First-principles data

formula	space group	system	functional	remark	mean outward displacement of first-shell atoms from the defect site [Å]	maximum atomic displacement in the host lattice [Å]
Hf3Zr3Ti2N8	Cm	neutral V_N center (next to 4 Hf, 1 Ti and 1 Zr), simulation box of 48 atoms	r²SCAN	-	0.043	0.068
Mg4Au2Ag3	P-3m1	neutral Mg_Ag center (8-fold site), simulation box of 36 atoms	r²SCAN	-	0.085	0.104
La4As3Se	P2/c	neutral V_Se center, simulation box of 32 atoms	r²SCAN	-	0.015	0.024
SrPdTe	P-6m2	neutral V_Sr center (site 1 of 2), simulation box of 36 atoms	r²SCAN	-	0.013	0.079
Al4AsSb3	P3m1	neutral V_Sb center (site 2 of 3), simulation box of 72 atoms	r²SCAN	-	-0.231	0.584
Sc3Ni2In4	P-6	neutral Ni_In center (11-fold site), simulation box of 27 atoms	r²SCAN	-	-0.094	0.169
CoPtGe2	P21/m	neutral Co-on-Pt antisite, 32-atom cell	r²SCAN	-	-0.066	0.135
Co5PdNi6	Cmmm	neutral V_Co center (site 1 of 3), simulation box of 36 atoms	r²SCAN	-	-0.014	0.031
In5GaAs2Sb4	Pm	neutral V_In center (site 2 of 5), simulation box of 24 atoms	PBEsol	-	-0.392	1.014
CsTe2O6	Fd-3m	neutral V_O center, simulation box of 36 atoms	r²SCAN	-	-0.047	0.130
zirconium(IV) sulfide	C2/m	neutral V_S center (site 2 of 3), simulation box of 36 atoms	r²SCAN	-	0.399	0.415
HfTiBi	Pnma	neutral V_Bi center, simulation box of 24 atoms	r²SCAN	-	-0.414	2.194
Y2HfZrN4	P2/m	neutral Zr_Hf center, simulation box of 32 atoms	r²SCAN	-	0.033	0.034
NbWMo2Se8	Imm2	neutral W_Se center (site 2 of 4), simulation box of 24 atoms	r2SCAN+rVV10	-	-0.158	0.285
Ir7Zn	Fm-3m	neutral V_Ir center (next to 10 Ir and 2 Zn), simulation box of 32 atoms	r²SCAN	-	-0.022	0.139
TaAl7	Fm-3m	neutral Al_Ta center, simulation box of 64 atoms	r²SCAN	-	0.001	0.041
Pd2AgSe4	Fd-3m	neutral V_Se center, simulation box of 56 atoms	r²SCAN	-	-0.543	2.024
BaAlGe	P63/mmc	neutral Ge_Al center, simulation box of 48 atoms	r²SCAN	-	0.040	0.196
W2B	I4/mcm	neutral W vacancy, 24-atom cell	r²SCAN	-	-0.036	0.111
Zn8SSeTe6	Pmm2	neutral Te_Zn center (next to 1 S and 3 Te), simulation box of 32 atoms	r²SCAN	-	0.289	0.675
Al2PAs	C2	neutral V_P center (site 1 of 3), simulation box of 36 atoms	r²SCAN	-	-0.151	0.251
Ca2AgAl7	P4mm	neutral Ca_Al center (site 1 of 5), simulation box of 40 atoms	r²SCAN	-	0.180	0.465
FrNbOBr4	C2	neutral V_Fr center, simulation box of 35 atoms	r²SCAN	-	-0.059	0.688
HfTi2SnS8	P2/m	neutral V_S center (next to 2 Sn and 1 Ti), simulation box of 24 atoms	r2SCAN+D3(BJ)	-	0.031	0.335
Ga2AlN3	P31m	neutral V_Ga center (site 2 of 2), simulation box of 36 atoms	r²SCAN	-	0.199	0.209
Ni4AuIn	F-43m	neutral Ni_In center, simulation box of 24 atoms	r²SCAN	not the ground state; doubtful	-0.042	0.122
HfPt9Zn2	P4/mmm	neutral Hf_Zn center, simulation box of 24 atoms	r²SCAN	-	0.019	0.070
Hf3NbV8	Cm	neutral Va_V center (site 2 of 4), simulation box of 36 atoms	r²SCAN	-	-0.300	1.673
CdZn3Se4	Cm	neutral V_Zn center (site 1 of 3), simulation box of 32 atoms	r²SCAN	-	-0.071	0.185
BaCaPd10	Pmmm	neutral V_Pd center (site 4 of 5), simulation box of 24 atoms	r²SCAN	-	-0.034	0.162
HfPt4S4Se6	C2/m	neutral V_Se center (site 1 of 3), simulation box of 30 atoms	r2SCAN+D3(BJ)	-	-0.013	0.196
HfNb5C4	P-1	neutral V_C center (next to 2 Hf and 4 Nb), simulation box of 30 atoms	r²SCAN	-	0.056	0.120